Computed values

Li6SrCa3P2N8 in P-3m1
functional: r2SCAN
cell volume per atom: 11 Å3/atom

Y2Zr2O7 in Fd-3m
functional: PBEsol
cell volume per atom: 13 Å3/atom

trigonal Tl4Ba3V2O8TeBr2 in P-3m1
functional: r2SCAN
cell volume per atom: 24 Å3/atom

orthorhombic Ga2TeSe in Pmma
functional: HSE06+D3
cell volume per atom: 26 Å3/atom

tetragonal La2MgPd2 in P4/mbm
functional: r2SCAN+rVV10
cell volume per atom: 25 Å3/atom

hexagonal Zr5As3O in P63/mcm
functional: r2SCAN
cell volume per atom: 17 Å3/atom

Mg11BeSnSi11As24 in P1
functional: r2SCANh
cell volume per atom: 23 Å3/atom

monoclinic Ta3Ir4Ga in C2/m
functional: LDA
cell volume per atom: 15 Å3/atom

CaZr4O9 in C2/m
functional: r2SCAN
cell volume per atom: 12 Å3/atom

AgSn2Te3 in P4/mmm
functional: r2SCAN
cell volume per atom: 29 Å3/atom

cubic CmB6 in Pm-3m
functional: r2SCAN
cell volume per atom: 10 Å3/atom

Rb2HfTe3 in C2/c
functional: r2SCAN+rVV10
cell volume per atom: 41 Å3/atom

tetragonal Cs2Nb5O8 in P4/mmm
functional: r2SCAN
cell volume per atom: 15 Å3/atom

cubic Mg3B2N4 in I213
functional: HSE06
cell volume per atom: 13 Å3/atom

triclinic Ba4Mo3O12(SeO3) in P1
functional: r2SCAN
cell volume per atom: 17 Å3/atom

triclinic Mg5Ta4O15 in P1
functional: r2SCAN
cell volume per atom: 11 Å3/atom